Relaxed structures from a DFT study of Al on Ge's site next to Al on Ge's site in Ge (Fd-3m)

They can include metastable forms and reference structures, such as a clean host or a free molecule. Learned potentials proposed many of the starting structures, and made any amorphous part.

A periodic cell (Al2Ge214, charge -1, net moment 1 μB), relaxed in HSE06:
216
Lattice="-16.9712 0.0001 0 -0.0001 16.9732 0 0 0 -16.9735" pbc="T T T"
Ge -16.254 0.688 -16.255
Ge -10.605 0.708 -16.266
Ge -13.441 3.533 -16.27
Ge -7.767 3.537 -16.266
Ge -16.27 6.359 -16.297
Ge -10.608 6.364 -16.267
Ge -4.969 6.375 -16.255
Ge -13.433 9.196 -16.268
Ge -7.788 9.203 -16.266
Ge -2.125 9.188 -16.27
Ge -16.265 12.022 -16.267
Ge -10.609 12.021 -16.266
Ge -4.949 12.025 -16.266
Ge -13.426 14.842 -16.266
Ge -7.784 14.846 -16.265
Ge -2.121 14.863 -16.266
Ge -4.943 0.714 -16.228
Al -2.072 3.586 -16.216
Ge -12.023 2.122 -14.853
Ge -0.714 2.084 -14.859
Ge -14.871 4.94 -14.862
Ge -9.189 4.948 -14.854
Ge -3.574 4.944 -14.858
Ge -12.027 7.774 -14.853
Ge -6.377 7.792 -14.854
Ge -0.717 7.758 -14.862
Ge -14.855 10.602 -14.853
Ge -9.199 10.61 -14.85
Ge -3.536 10.606 -14.853
Ge -12.019 13.431 -14.85
Ge -0.71 13.44 -14.854
Ge -14.837 16.254 -14.854
Ge -6.375 2.11 -14.833
Ge -6.366 13.435 -14.849
Ge -9.194 16.264 -14.849
Ge -3.547 16.255 -14.833
Ge -13.434 0.704 -13.436
Ge -7.792 0.709 -13.425
Ge -2.11 0.688 -13.427
Ge -16.27 3.506 -13.443
Ge -10.608 3.536 -13.439
Ge -4.969 3.547 -13.427
Ge -13.449 6.356 -13.447
Ge -7.779 6.366 -13.437
Ge -2.152 6.359 -13.443
Ge -16.273 9.181 -13.447
Ge -10.612 9.19 -13.438
Ge -4.953 9.195 -13.436
Ge -13.439 12.018 -13.438
Ge -7.781 12.021 -13.436
Ge -2.122 12.022 -13.439
Ge -10.608 14.849 -13.436
Ge -4.948 14.838 -13.425
Ge -16.263 14.851 -13.437
Ge -14.845 2.12 -12.018
Ge -9.202 2.121 -12.014
Ge -3.537 2.121 -12.035
Ge -12.027 4.949 -12.028
Ge -6.377 4.949 -12.01
Ge -0.717 4.94 -12.044
Ge -14.856 7.774 -12.029
Ge -9.196 7.778 -12.024
Ge -3.537 7.785 -12.018
Ge -12.024 10.606 -12.024
Ge -6.366 10.609 -12.021
Ge -0.709 10.602 -12.028
Ge -14.851 13.434 -12.024
Ge -9.192 13.438 -12.021
Ge -3.536 13.428 -12.014
Ge -12.02 16.264 -12.021
Ge -6.365 16.265 -12.022
Ge -0.709 16.253 -12.01
Ge -16.262 0.704 -10.607
Ge -10.609 0.705 -10.602
Ge -4.947 0.71 -10.612
Ge -13.433 3.534 -10.606
Ge -7.788 3.536 -10.599
Ge -2.125 3.533 -10.614
Ge -16.273 6.356 -10.622
Ge -10.612 6.364 -10.612
Ge -4.953 6.366 -10.607
Ge -13.44 9.19 -10.613
Ge -7.781 9.193 -10.609
Ge -2.123 9.196 -10.606
Ge -16.265 12.018 -10.612
Ge -10.608 12.022 -10.609
Ge -4.952 12.021 -10.602
Ge -13.436 14.849 -10.609
Ge -2.121 14.842 -10.599
Ge -7.777 14.853 -10.606
Ge -12.02 2.121 -9.193
Ge -6.363 2.122 -9.193
Ge -0.708 2.121 -9.196
Ge -14.855 4.949 -9.2
Ge -3.536 4.949 -9.196
Ge -9.199 4.952 -9.192
Ge -12.024 7.779 -9.197
Ge -6.366 7.782 -9.193
Ge -0.708 7.774 -9.2
Ge -14.85 10.606 -9.197
Ge -9.193 10.609 -9.193
Ge -3.536 10.61 -9.193
Ge -12.02 13.437 -9.193
Ge -6.363 13.441 -9.189
Ge -0.705 13.43 -9.192
Ge -14.847 16.265 -9.193
Ge -9.189 16.267 -9.189
Ge -3.536 16.267 -9.194
Ge -13.429 0.705 -7.782
Ge -7.773 0.708 -7.774
Ge -2.121 0.708 -7.778
Ge -16.265 3.536 -7.78
Ge -10.609 3.537 -7.781
Ge -4.949 3.536 -7.778
Ge -13.439 6.364 -7.785
Ge -7.781 6.366 -7.781
Ge -2.122 6.364 -7.78
Ge -16.265 9.19 -7.785
Ge -10.608 9.194 -7.781
Ge -4.952 9.2 -7.782
Ge -13.436 12.022 -7.781
Ge -7.778 12.025 -7.777
Ge -2.121 12.021 -7.781
Ge -16.263 14.849 -7.781
Ge -10.605 14.852 -7.777
Ge -4.949 14.857 -7.774
Ge -14.84 2.121 -6.375
Ge -9.195 2.124 -6.368
Ge -3.533 2.125 -6.36
Ge -0.71 4.948 -6.362
Ge -12.019 4.952 -6.372
Ge -6.366 4.954 -6.367
Ge -14.851 7.778 -6.368
Ge -9.192 7.781 -6.365
Ge -3.536 7.789 -6.375
Ge -12.02 10.609 -6.365
Ge -6.363 10.613 -6.362
Ge -0.705 10.61 -6.372
Ge -14.848 13.438 -6.365
Ge -9.189 13.441 -6.361
Ge -3.534 13.434 -6.368
Ge -12.016 16.267 -6.362
Ge -6.355 16.275 -6.352
Ge -0.704 16.264 -6.367
Ge -16.251 0.709 -4.964
Ge -13.426 3.536 -4.96
Ge -7.784 3.537 -4.956
Ge -16.263 6.366 -4.952
Ge -10.608 6.366 -4.953
Ge -4.948 6.377 -4.964
Ge -13.436 9.193 -4.953
Ge -2.121 9.203 -4.96
Ge -16.263 12.021 -4.953
Ge -10.605 12.025 -4.95
Ge -2.12 14.846 -4.956
Ge -10.601 0.708 -4.946
Ge -4.94 0.717 -4.93
Ge -2.121 3.537 -4.939
Ge -7.777 9.197 -4.95
Ge -4.949 12.029 -4.946
Ge -13.433 14.853 -4.95
Ge -7.773 14.857 -4.945
Ge -12.021 2.122 -3.535
Ge -0.688 2.11 -3.547
Ge -6.358 2.152 -3.531
Ge -14.837 4.949 -3.549
Ge -9.194 4.954 -3.538
Ge -3.547 4.97 -3.547
Ge -12.02 7.782 -3.538
Ge -6.365 7.78 -3.537
Ge -0.709 7.792 -3.549
Ge -14.847 10.61 -3.538
Ge -9.189 10.613 -3.536
Ge -3.536 10.609 -3.535
Ge -12.016 13.441 -3.536
Ge -0.704 13.435 -3.538
Ge -6.355 13.45 -3.527
Ge -14.849 16.265 -3.537
Ge -9.18 16.275 -3.527
Ge -3.505 16.272 -3.531
Ge -13.439 0.71 -2.119
Ge -7.757 0.717 -2.112
Ge -2.083 0.714 -2.116
Ge -16.253 3.547 -2.141
Ge -10.605 3.536 -2.121
Ge -4.943 3.574 -2.115
Ge -13.434 6.366 -2.125
Ge -7.792 6.377 -2.12
Ge -2.11 6.375 -2.141
Ge -16.263 9.196 -2.125
Ge -10.609 9.2 -2.124
Ge -4.947 9.19 -2.119
Ge -13.429 12.021 -2.124
Ge -7.773 12.029 -2.121
Ge -2.121 12.024 -2.121
Ge -16.252 14.838 -2.12
Ge -10.601 14.857 -2.121
Ge -4.94 14.873 -2.112
Al -3.585 2.072 -0.757
Ge -14.861 2.121 -0.708
Ge -9.187 2.125 -0.704
Ge -12.023 4.949 -0.708
Ge -0.714 4.943 -0.746
Ge -6.375 4.97 -0.719
Ge -14.845 7.784 -0.709
Ge -9.202 7.789 -0.708
Ge -3.537 7.768 -0.708
Ge -12.02 10.61 -0.708
Ge -6.363 10.609 -0.707
Ge -0.708 10.606 -0.708
Ge -14.841 13.428 -0.708
Ge -9.195 13.434 -0.706
Ge -3.533 13.443 -0.704
Ge -12.021 16.267 -0.707
Ge -6.358 16.272 -0.677
Ge -0.688 16.255 -0.719

A periodic cell (Al2Ge214, charge -2), relaxed in HSE06:
216
Lattice="-16.9712 0.0001 0 -0.0001 16.9732 0 0 0 -16.9735" pbc="T T T"
Ge -10.604 0.709 -16.268
Ge -4.952 0.706 -16.285
Ge -13.446 3.535 -16.267
Ge -7.758 3.534 -16.268
Al -2.117 3.54 -16.262
Ge -16.254 6.375 -16.296
Ge -10.606 6.363 -16.266
Ge -13.425 9.205 -16.267
Ge -7.783 9.198 -16.265
Ge -2.122 9.183 -16.267
Ge -16.266 12.024 -16.266
Ge -10.611 12.019 -16.266
Ge -4.948 12.025 -16.268
Ge -13.431 14.847 -16.265
Ge -7.795 14.835 -16.273
Ge -2.123 14.871 -16.268
Ge -16.275 0.706 -16.247
Ge -4.951 6.354 -16.247
Ge -12.024 2.123 -14.854
Ge -6.353 2.102 -14.851
Ge -0.706 2.14 -14.85
Ge -14.867 4.949 -14.854
Ge -9.184 4.945 -14.858
Ge -3.517 4.952 -14.851
Ge -12.022 7.777 -14.851
Ge -6.366 7.782 -14.861
Ge -0.709 7.762 -14.853
Ge -14.852 10.607 -14.851
Ge -9.195 10.61 -14.852
Ge -3.535 10.605 -14.854
Ge -12.019 13.435 -14.852
Ge -6.365 13.44 -14.852
Ge -0.713 13.446 -14.858
Ge -14.847 16.264 -14.861
Ge -9.19 16.265 -14.852
Ge -3.555 16.277 -14.851
Ge -13.438 0.707 -13.437
Ge -7.781 0.716 -13.435
Ge -2.102 0.706 -13.449
Ge -16.254 3.507 -13.427
Ge -10.606 3.537 -13.44
Ge -4.951 3.555 -13.448
Ge -13.442 6.359 -13.444
Ge -7.774 6.364 -13.439
Ge -2.15 6.375 -13.427
Ge -16.27 9.187 -13.444
Ge -10.607 9.192 -13.438
Ge -4.95 9.191 -13.437
Ge -13.437 12.023 -13.438
Ge -7.777 12.023 -13.438
Ge -2.121 12.024 -13.44
Ge -4.941 14.849 -13.435
Ge -16.265 14.856 -13.439
Ge -10.607 14.853 -13.438
Ge -14.834 2.128 -12.007
Ge -9.197 2.12 -12.018
Ge -3.534 2.123 -12.043
Ge -6.366 4.941 -12.02
Ge -0.709 4.949 -12.04
Ge -12.022 4.951 -12.025
Ge -14.853 7.776 -12.026
Ge -9.191 7.777 -12.025
Ge -3.529 7.795 -12.007
Ge -12.022 10.607 -12.024
Ge -6.364 10.608 -12.025
Ge -0.707 10.607 -12.025
Ge -14.852 13.439 -12.025
Ge -9.192 13.438 -12.024
Ge -3.537 13.432 -12.018
Ge -12.022 16.267 -12.024
Ge -6.363 16.267 -12.027
Ge -0.716 16.264 -12.02
Ge -16.264 0.707 -10.611
Ge -10.609 0.707 -10.606
Ge -4.944 0.713 -10.617
Ge -13.425 3.536 -10.598
Ge -7.783 3.538 -10.604
Ge -2.122 3.535 -10.619
Ge -16.27 6.359 -10.615
Ge -10.607 6.365 -10.61
Ge -4.95 6.365 -10.611
Ge -13.438 9.191 -10.611
Ge -7.777 9.192 -10.61
Ge -2.122 9.204 -10.598
Ge -16.264 12.023 -10.61
Ge -10.607 12.023 -10.61
Ge -4.95 12.02 -10.606
Ge -2.12 14.847 -10.604
Ge -13.437 14.853 -10.61
Ge -7.776 14.854 -10.611
Ge -12.018 2.121 -9.191
Ge -6.362 2.121 -9.195
Ge -0.709 2.123 -9.197
Ge -3.534 4.948 -9.197
Ge -14.852 4.951 -9.195
Ge -9.195 4.95 -9.192
Ge -12.022 7.778 -9.195
Ge -6.363 7.778 -9.195
Ge -0.706 7.777 -9.195
Ge -14.851 10.607 -9.195
Ge -9.192 10.608 -9.195
Ge -3.536 10.612 -9.191
Ge -12.022 13.438 -9.194
Ge -6.364 13.439 -9.194
Ge -0.707 13.434 -9.192
Ge -14.851 16.267 -9.195
Ge -9.191 16.266 -9.194
Ge -3.536 16.268 -9.196
Ge -13.433 0.707 -7.782
Ge -7.776 0.706 -7.779
Ge -2.123 0.709 -7.777
Ge -16.266 3.537 -7.778
Ge -10.611 3.536 -7.783
Ge -4.948 3.535 -7.777
Ge -13.437 6.365 -7.779
Ge -7.777 6.364 -7.779
Ge -2.121 6.363 -7.778
Ge -16.264 9.192 -7.779
Ge -10.607 9.193 -7.779
Ge -4.95 9.196 -7.782
Ge -13.437 12.023 -7.779
Ge -7.778 12.024 -7.779
Ge -2.121 12.019 -7.783
Ge -16.265 14.853 -7.779
Ge -10.606 14.852 -7.779
Ge -4.951 14.854 -7.779
Ge -14.845 2.12 -6.37
Ge -9.204 2.122 -6.376
Ge -3.535 2.122 -6.355
Ge -0.713 4.945 -6.357
Ge -12.019 4.951 -6.368
Ge -6.365 4.951 -6.363
Ge -14.852 7.777 -6.363
Ge -9.191 7.778 -6.364
Ge -3.537 7.784 -6.37
Ge -12.022 10.608 -6.364
Ge -6.364 10.608 -6.363
Ge -0.707 10.61 -6.368
Ge -14.851 13.438 -6.364
Ge -9.19 13.439 -6.363
Ge -3.535 13.426 -6.376
Ge -12.022 16.266 -6.363
Ge -6.358 16.272 -6.359
Ge -0.707 16.265 -6.363
Ge -16.262 0.716 -4.954
Ge -13.431 3.538 -4.956
Ge -7.795 3.529 -4.967
Ge -4.941 6.367 -4.954
Ge -2.12 9.198 -4.956
Ge -2.128 14.835 -4.967
Ge -10.606 0.706 -4.949
Ge -4.948 0.709 -4.934
Ge -2.123 3.534 -4.93
Ge -16.265 6.364 -4.947
Ge -10.607 6.364 -4.949
Ge -13.437 9.193 -4.95
Ge -7.776 9.191 -4.949
Ge -16.265 12.023 -4.949
Ge -10.606 12.024 -4.95
Ge -4.951 12.024 -4.949
Ge -13.438 14.854 -4.949
Ge -7.776 14.854 -4.948
Ge -12.022 2.121 -3.534
Ge -0.706 2.102 -3.525
Ge -6.374 2.151 -3.547
Ge -14.847 4.941 -3.539
Ge -9.19 4.951 -3.537
Ge -3.555 4.952 -3.526
Ge -12.022 7.778 -3.536
Ge -6.363 7.775 -3.535
Ge -0.716 7.782 -3.539
Ge -14.851 10.608 -3.536
Ge -9.191 10.608 -3.536
Ge -3.536 10.607 -3.534
Ge -12.021 13.439 -3.536
Ge -6.358 13.444 -3.53
Ge -0.707 13.44 -3.537
Ge -14.854 16.267 -3.535
Ge -9.186 16.272 -3.53
Ge -3.507 16.255 -3.547
Ge -13.444 0.713 -2.116
Ge -7.761 0.709 -2.12
Ge -2.14 0.705 -2.124
Ge -10.604 3.535 -2.12
Ge -4.951 3.518 -2.124
Ge -16.275 3.555 -2.123
Ge -13.438 6.365 -2.122
Ge -7.781 6.367 -2.113
Ge -2.102 6.354 -2.123
Ge -16.264 9.191 -2.122
Ge -10.609 9.196 -2.122
Ge -4.944 9.185 -2.116
Ge -13.433 12.02 -2.122
Ge -7.776 12.024 -2.123
Ge -2.123 12.025 -2.12
Ge -16.262 14.849 -2.113
Ge -10.606 14.854 -2.123
Ge -4.948 14.869 -2.12
Ge -14.87 2.123 -0.706
Ge -9.182 2.122 -0.707
Al -3.541 2.116 -0.713
Ge -12.024 4.948 -0.706
Ge -6.353 4.951 -0.727
Ge -0.706 4.952 -0.689
Ge -14.834 7.796 -0.701
Ge -9.197 7.784 -0.709
Ge -3.534 7.759 -0.706
Ge -12.018 10.612 -0.708
Ge -6.362 10.607 -0.708
Ge -0.709 10.605 -0.706
Ge -14.845 13.432 -0.709
Ge -9.204 13.426 -0.707
Ge -3.535 13.447 -0.707
Ge -12.023 16.268 -0.708
Ge -6.375 16.255 -0.678
Ge -0.706 16.277 -0.727
